Simulation summary

| Crystal | Symmetry | Functional | m_e* [m0] |
|---|---|---|---|
| Sr₃CdSb₂O₉ | P3̄m1 | r²SCAN | 0.23 |